When a neutral hafnium vacancy in hafnium indium carbide MAX phase (32-atom host supercell) is calculated with r2SCAN, the N(E) within ~0.4 eV of E_F is 0.399 states/eV per atom.
When arsenic at the cobalt position in L12 TaCo₃ (1 in every 24 substituted) is calculated with r2SCAN, the N(E) within ~0.4 eV of E_F is 0.697 states/eV per atom.
When Ag substituting for Ti in TiTaAl4 (Cmcm) (1 in 6) is calculated with TM, the N(E) within ~0.4 eV of E_F is 0.430 states/eV per atom.
We ran r2SCAN+SOC on sulfur at the nitrogen position in Nb₂CN (Cmc2₁, #36) (1 in every 8 substituted) and found that its N(E) within ~0.4 eV of E_F is 0.480 states/eV per atom.